Simulation summary

crystal & system & theory & θ of ejected HfO$_2$S (from the normal, on clearing the surface) [degrees] & lateral center-of-mass kinetic energy of HfO$_2$S upon detachment from the surface [eV] & rotational and vibrational kinetic energy of HfO$_2$S on leaving the surface [eV] & kinetic energy E$_k$ of the slab as the HfO$_2$S comes free of the surface [eV] & largest slab-atom displacement at the moment the ejected HfO$_2$S comes clear [angstrom] \\
\hline
reconstructed, initially unterminated m-HfO$_2$(001) with S substituting for O (0.9 per nm²) & recoil ejection of HfS from the surface, HfS (bridging ligands included) given a 21.61 eV kick normal to and out of the surface, 5 Hf-O and 2 S-Hf bonds to the surface, Hf lying 0.88 Å below the top atom, 1.06 nm² lateral cell, 0 K, one MD run & r2SCAN molecular dynamics & 24 & 0.35 & 0.78 & 2.28 & 1.30 \\